formula & space group & case & theory & average DOS within approximately ±0.4 eV of the Fermi level [states/eV per atom] \\
\hline
Hf3Ti4N7 & R-3m & P = 16 GPa & DFT (LDA) & 0.354 \\